PBE+D3(BJ) run on ordered CuIn0.5Ga0.5Se2 (space group No. 82), Ge incorporated on the Ga sublattice, 1 of 4 replaced (remark: doubtful: it includes the strain energy of another functional's geometry) finished: substitution energy = 1.35 eV
DFT-r2SCAN run on theta-Al2Cu, Ag incorporated on the Cu sublattice, 1 of 8 replaced finished: substitution energy = 0.96 eV
DFT-r2SCAN run on marcasite-type OsAs2, Ge incorporated on the As sublattice, 1 of 16 replaced finished: substitution energy = 1.04 eV
SevenNet-0 (machine-learned potential) run on RuNiAl4 (space group No. 166), Co incorporated on the Ru sublattice, 1 of 4 replaced finished: substitution energy = -0.12 eV
DFT-PBEsol run on tricobalt tetrasulfide (Co3S4) (space group No. 141), Al incorporated on the Co sublattice (6-fold site), 1 of 12 replaced (remark: doubtful: the cells may differ in a second way, such as a distortion that only some of them made, so their differences needn't come from the stated change) finished: substitution energy = -0.48 eV
LAK run on rock-salt lead sulfide, Sn incorporated on the Pb sublattice, 1 of 16 replaced (remark: doubtful: it includes the strain energy of another functional's geometry) finished: substitution energy = 0.89 eV
PET-OMAD-S+D3(BJ) (machine-learned potential) run on α-antimony telluride, As incorporated on the Te sublattice (6-fold site), 1 of 21 replaced finished: substitution energy = 0.55 eV
DFT-PBEsol run on ScOs2 (space group P63/mmc), Mg substituting for Sc, 1 in 12 finished: substitution energy = 1.48 eV
MACE-MPA-0 (machine-learned potential) run on InAl5N6 (space group No. 156), C incorporated on the N sublattice (site 6 of 6), 1 of 24 replaced finished: substitution energy = 2.89 eV
rev-vdW-DF2 run on SnSb2Se2Te2 (space group No. 160), As incorporated on the Te sublattice (site 2 of 2), 1 of 8 replaced finished: substitution energy = 0.40 eV
DFT (LDA) run on BeZn3S4 (space group No. 156), P incorporated on the S sublattice (site 2 of 4), 1 of 16 replaced (remark: doubtful: it includes the strain energy of another functional's geometry) finished: substitution energy = 2.84 eV
PET-OMat-S (machine-learned potential) run on NbSSe (space group P-3m1), As substituting for Se, 1 in 8 (remark: doubtful: it includes the strain energy of another functional's geometry) finished: substitution energy = 1.64 eV
DFT-r2SCAN run on 1T-titanium diselenide, Nb incorporated on the Ti sublattice, -3.6% biaxial strain in the (0001) plane, 1/9 doping (remark: doubtful: it includes the strain energy of another functional's geometry) finished: substitution energy = 1.07 eV
DFT (LDA) run on ordered Mg0.5Zn0.5O (space group No. 8), Al incorporated on the Mg sublattice (site 1 of 2), 1 of 9 replaced (remark: doubtful: it includes the strain energy of another functional's geometry) finished: substitution energy = -0.52 eV
PBE+D3(BJ) run on Sn2S2SeTe (space group P3m1), Bi substituting for Te, under +1% of biaxial strain in the (0001) plane (on the ordered crystal's own axes), 1 in 4 finished: substitution energy = 0.27 eV
DFT-PBEsol run on SrMgSe2 (space group No. 166), Ag incorporated on the Sr sublattice, -1.5% biaxial strain in the (0001) plane (cubic {111}), 1 in 7 substituted finished: substitution energy = 4.52 eV
DFT-PBE run on sodium tetrafluoroaurate (NaAuF4) (space group No. 140), Zn incorporated on the Au sublattice, 1 of 4 replaced (remark: doubtful) finished: substitution energy = -1.74 eV
PET-MAD-S 1.6 (machine-learned potential) run on Sr2Pd2In (space group P-1), Sn substituting for In, 1 in 6 finished: substitution energy = -0.34 eV
DFT-r2SCAN run on ScInSi2O7 (space group No. 5), Cd incorporated on the In sublattice, 1 of 4 replaced finished: substitution energy = 3.32 eV
DFT-PBE run on Ag3In2BiO6 (space group No. 12), Sn incorporated on the In sublattice, 1 of 6 replaced (remark: doubtful: it includes the strain energy of another functional's geometry) finished: substitution energy = 0.67 eV
DFT-PBEsol run on high-pressure rhombohedral KO3Cl, Rb incorporated on the K sublattice, 1 of 7 replaced finished: substitution energy = -0.02 eV
PET-MAD-S 1.6 (machine-learned potential) run on ordered W0.25Mo0.75N (space group No. 187), P incorporated on the N sublattice (next to 3 Mo and 3 W), 1 of 16 replaced finished: substitution energy = 1.95 eV
DFT (LDA) run on YSc2Ga2N5 (space group No. 166), Al incorporated on the Ga sublattice, 1 of 6 replaced (remark: doubtful: it includes the strain energy of another functional's geometry) finished: substitution energy = -2.23 eV
DFT-r2SCAN run on LaAl6 (space group No. 125), Ba incorporated on the La sublattice, 1 of 4 replaced finished: substitution energy = 1.50 eV
DFT-r2SCAN run on Th3B2C3 (space group No. 10), Ga incorporated on the B sublattice, 1 of 8 replaced finished: substitution energy = 1.04 eV
PBE+D3(BJ) run on ZrPtSe4 (space group No. 164), Al incorporated on the Pt sublattice, 1 of 4 replaced finished: substitution energy = -0.68 eV
DFT-PBEsol run on strontium disilicide (SrSi2) (space group No. 164), Sb incorporated on the Si sublattice, 1 of 18 replaced finished: substitution energy = 0.51 eV
MACE-MPA-0 (machine-learned potential) run on gamma-germanium nitride, Al incorporated on the Ge sublattice (4-fold site), 1 of 12 replaced finished: substitution energy = -2.75 eV
MACE-MPA-0+D3(BJ) (machine-learned potential) run on Ba2ZnGe2O7 (space group No. 113), Sb incorporated on the Ge sublattice, 1 of 4 replaced finished: substitution energy = 2.21 eV
SevenNet-0 (machine-learned potential) run on MgZn2O3 (space group No. 156), Cu incorporated on the Zn sublattice (site 1 of 2), 1 of 8 replaced finished: substitution energy = 2.38 eV
DFT-PBE run on ordered In0.5Al0.5As0.5Sb0.5 (space group No. 160), Sn incorporated on the In sublattice, 1 of 7 replaced finished: substitution energy = 0.85 eV
DFT (LDA) run on ordered AlP0.6As0.4 (space group No. 119), Si incorporated on the Al sublattice (next to 4 As), 1 of 25 replaced (remark: doubtful: it includes the strain energy of another functional's geometry) finished: substitution energy = 1.56 eV